DFT results

Formula & Space group & System & Method & Remark & Result & experimental value \\
\hline
tetragonal Mg$_2$SeS & P$\bar{4}$m2, No. 115 & uniaxial [100] strain of -3% & mBEEF & doubtful & hole eff. mass (directional harmonic avg.) 0.704 m₀ & - \\
orthorhombic RhSn$_2$ & Cmce, No. 64 & +2% (010) biaxial strain & DFT (r2SCAN) & - & first-shell Rh bond distance (max.) 2.958 Å; relative change in the (010) interplanar spacing -1.569 % & - \\
tetragonal YPd$_2$Pb$_2$ & I4/mmm, No. 139 & - & PET-MAD-S 1.6 (machine-learned potential) & doubtful: it relaxed to a cell whose proportions differ from the given one's by over 8% & lowest zone-centre optic mode frequency (negative when imaginary) -31.54 1/cm & - \\
high-temperature tetragonal La$_2$NiO$_4$ & - & [100]–[001] shear strain: +5.4% & hybrid DFT (HSE06) & not the ground state; doubtful & calculated band gap 1.13 eV & unstrained La2NiO4 (K2NiF4 type, I4/mmm): band gap 4.0 eV \\
W3SSe5 & Cm & - & r2SCAN+rVV10 & - & volume per atom 20.7 A^3/atom & - \\
stillwellite-type SrBPO$_5$ & - & - & LC-ωPBE & - & calculated band gap 13.19 eV & - \\
SbInF6 & R-3 & -2.25% biaxial strain in the (0001) plane & hybrid DFT (HSE06) & doubtful: it relaxed to a cell whose proportions differ from the given one's by over 8% & volume per atom 18.1 A^3/atom & - \\
hexagonal Hf$_4$PbC$_2$As & P$\bar{6}$m2, No. 187 & - & DFT (r2SCAN) & - & volume per atom 16.8 A^3/atom & - \\